First-principles data

Crystal & Case & Functional & Remark & Result \\
\hline
one Na atom on free-standing pristine monolayer 1H-WSe2, at 6% biaxial tension & - & rev-vdW-DF2 on r²SCAN+rVV10 geometries & not checked against measurements & energy barrier for passing through the monolayer from the landing site 3.11 eV \\
amorphous In-Zn oxide (In:Zn = 1:3) & Zn atom (bonded to 3 O and 1 H; to 3 O without the defect; 1.66 Å from the defect) at an O vacancy with one H 3.0 Å away (charge -1; as H on metal; the missing O was bonded to 1 In and 3 Zn; the metals nearest to the vacant site are Zn at 1.4 Å, Zn at 1.5 Å, In at 2.1 Å, Zn at 2.5 Å and Zn at 3.2 Å) & HSE06 on r²SCAN geometries & such values missed their lab check; a learned potential made the glass; it may ionize in a larger cell; metals trap two of the electrons, and in HSE06 such forms are almost never as stable as charge +1 & ⁶⁷Zn NQCC (C_Q) 45.5 MHz \\